Simulation summary

PBE0-D3(BJ) predicts that gaseous Hf(NMe2)4(SMe2) has a shortest center-to-ligand Hf-N distance of 2.053 Å, a maximum centre–ligand Hf–N bond distance of 2.063 Å, a central-atom-to-ligand Hf-S distance of 2.922 Å, a q_IAO of the central Hf of 1.31 e and a net Bader charge on the Hf center of 2.46 e. r2SCAN+rVV10 predicts that the reaction HBpin → C6H12BO2* + H* (by C-H scission; HBpin = pinacolborane) on bare Ru(0001) (1.01 nm² cell) (remark: other bonds change too) has a d_TS(C–H) of the bond cleaved in the reaction of 1.55 Å and a lower bound for the imaginary normal-mode frequency of the first-order saddle point of 1030 cm-1.